When the (100) surface of TiIn2 (space group Cmmm) (6.3 Å film) is calculated with r2SCAN+SOC, the near-Fermi-level density of states (DOS, window half-width ≈ 0.2 eV) is 0.799 states/eV per atom. We ran MACE-MPA-0 (machine-learned potential) on Cu2AgInTiSe4 (space group P-42m, tetragonal) (remark: doubtful: the cell and its end members may not have kept one structure) and found that its Ag3InTiSe4–Cu3InTiSe4 mixing energy (P-43m endmembers as reference) is -19.81 meV per atom. When Ge-site Cu (CuGe) (site 2 of 3) in wollastonite-type CaGeO3 (1 of 6 replaced) is calculated with DD-r2SCANH, the computed highest occupied to lowest unoccupied eigenvalue gap is 4.065 eV, the net magnetic moment of the simulation cell (spin only) is 3 μ_B and the largest local magnetic moment (spin contribution) is 1.119 μ_B. We ran DFT-PBEsol on ScZr2Bi (001) (space group Cmcm, orthorhombic) (6.4 Å thick) and found that its surface formation energy is 1.48 J/m^2. We ran hybrid DFT (HSE06) on Pd4Ni5 (space group I4/mmm, tetragonal) (remark: doubtful: it includes the strain energy of another functional's geometry) and found that its formation energy from the elements is -0.16 eV atom⁻¹. We ran HSE03 on RhZn2Al6 (10-10) (space group P-62m, hexagonal) (6.1 Å thick) and found that its near-Fermi-level density of states (DOS, window half-width ≈ 0.2 eV) is 0.364 states/eV per atom. We ran DFT (LDA) on a sheet of PdCuBr6 (space group C2/m) (2 layers) and found that its near-Fermi-level density of states (DOS, window half-width ≈ 0.2 eV) is 0.717 states/eV per atom and its largest local magnetic moment (spin contribution) is 0.000 μ_B. When the (010) surface of MgCdSSe (space group Cm) (6.3 Å film) is calculated with r2SCAN+D4, the ionization potential (IP) is 6.25 eV. When VIn4 (space group Im-3m) is calculated with MACE-MPA-0 (machine-learned potential), the νH is 0.256, the longitudinal sound speed in the polycrystalline material is 3.750 km s⁻¹, the aggregate shear-wave velocity VS is 2.147 km s⁻¹ and the Debye temperature from elastic wave velocities is 242.7 K. We ran SG4 on Au-site Pd (PdAu) in ZrAuGe2 (space group P4/mmm, tetragonal) (1 of 8 replaced) and found that its near-Fermi-level density of states (DOS, window half-width ≈ 0.4 eV) is 0.454 states/eV per atom. When Si-site Ga (GaSi) (site 3 of 5) in Ge2Si5C5 (space group P3m1, trigonal) (1 of 20 replaced) is calculated with GFN1-xTB (tight binding), the near-Fermi-level density of states (DOS, window half-width ≈ 0.4 eV) is 0.105 states/eV per atom. We ran hybrid DFT (HSE06) on Ba4Zn2Bi3Sb (space group Cm, monoclinic) and found that its computed band gap is 0.40 eV. We ran DFT (r2SCAN) on C substituting for O in NiAl2O4 (space group I41/amd) (1 in 16) and found that its near-Fermi-level density of states (DOS, window half-width ≈ 0.4 eV) is 0.029 states/eV per atom, its spin polarisation of the electronic states near the Fermi level is -71.96 %, its net magnetic moment of the simulation cell (spin only) is 6 μ_B and its largest local magnetic moment (spin contribution) is 1.665 μ_B. When Al-site Cd (CdAl) in Nb4AlC2 (space group Cmcm, orthorhombic) (1 of 4 replaced) is calculated with HISS, the near-Fermi-level density of states (DOS, window half-width ≈ 0.4 eV) is 0.314 states/eV per atom. When the neutral C interstitial (C(i)) in La2Rh3PtP4 (space group C222, orthorhombic) (30 atoms/cell) is calculated with hybrid DFT (HSE06), the near-Fermi-level density of states (DOS, window half-width ≈ 0.4 eV) is 0.281 states/eV per atom. We ran DFT (r2SCAN) on Ti4ZnGa11 (space group P4mm) and found that its formation energy from the elements is -0.39 eV atom⁻¹. We ran PET-OMat-S (machine-learned potential) on CoPd2Ni5 (001) (space group Immm, orthorhombic) (7.5 Å thick) and found that its surface formation energy is 2.27 J/m^2. When NaLi3Au4Br8 (space group R-3m) is calculated with vdW-DF2, the electron band mass is 0.42 mₑ. When Mg6Rh2Pd (0001) (space group P-3m1, trigonal) (16.9 Å thick) is calculated with WC, the near-Fermi-level density of states (DOS, window half-width ≈ 0.2 eV) is 0.323 states/eV per atom. We ran DFT (LDA) on MgAg2SiS4 (space group Fmm2, orthorhombic) and found that its atomic volume is 20.5 Å³ per atom. When TaIr2Cu (space group I4/mmm, tetragonal) is calculated with mBEEF, the near-Fermi-level density of states (DOS, window half-width ≈ 0.2 eV) is 0.520 states/eV per atom and the mean Fermi velocity ⟨vF⟩ is 5.341 10⁵ m/s. When MgTi2Nb (space group P4/mmm, tetragonal) is calculated with optB88-vdW, the computed band gap is 0.00 eV. When Ga-site Zn (ZnGa) (6-fold site) in YSc5Ga2N8 (space group Cm, monoclinic) (1 of 6 replaced) is calculated with r2SCAN+D3(BJ), the computed largest gap near EF is 1.057 eV and the computed highest occupied to lowest unoccupied eigenvalue gap is 0.000 eV. We ran DFT-PBEsol on Mn-site Zn (ZnMn) (site 2 of 3) in Mn3Fe2Pd2Ni3 (space group P4mm, tetragonal) (Zn doping level: 16.7%) and found that its near-Fermi-level density of states (DOS, window half-width ≈ 0.4 eV) is 0.789 states/eV per atom, its spin polarisation of the electronic states near the Fermi level is -29.23 %, its net magnetic moment of the simulation cell (spin only) is 34.13 μ_B and its largest local magnetic moment (spin contribution) is 3.528 μ_B. When the (110) surface of VNi2Al3 (space group P4/mmm) (3.9 Å film) is calculated with DFT (r2SCAN), the near-Fermi-level density of states (DOS, window half-width ≈ 0.2 eV) is 0.671 states/eV per atom. We ran DFT (r2SCAN) on a nanosheet of MnCoNiSe3 (space group P2_1/m, monoclinic) (1L) (remark: doubtful) and found that its electron work function is 5.15 eV. We ran hybrid DFT (HSE06) on LaPbSbO6 (11-20) (space group P312, trigonal) (10.9 Å thick) and found that its surface formation energy is 1.11 J/m^2. When a neutral Hf vacancy in ScHfTaO6 (space group P42nm) (36-atom cell) is calculated with DFT-PBEsol, the net magnetic moment of the simulation cell (spin only) is 3.909 μ_B and the largest local magnetic moment (spin contribution) is 0.919 μ_B. When CrCo (space group Pmma, orthorhombic) is calculated with DFT-PBEsol, the a is 3.971 Å, the unit-cell parameter b is 2.457 Å, the unit cell dimension c is 4.307 Å, the mass per unit volume is 8.767 g/cc, the avg. NN distance rNN is 2.429 Å and the average nearest-neighbor distance around Cr (CN = 12) is 2.459 Å. We ran MACE-MPA-0 (machine-learned potential) on AuAg2Sn (space group I-4m2, tetragonal) and found that its bulk modulus K is 74 GPa. When Sc3Pd2 (101) (space group P4/mmm, tetragonal) (12.8 Å thick) is calculated with SevenNet-l3i5 (machine-learned potential), the surface formation energy is 1.14 J/m^2. When Cu3Co (space group R-3m, rhombohedral) is calculated with DFT (r2SCAN), the near-Fermi-level density of states (DOS, window half-width ≈ 0.4 eV) is 0.475 states/eV per atom, the spin polarisation of the electronic states near the Fermi level is -40.96 % and the largest local magnetic moment (spin contribution) is 1.778 μ_B.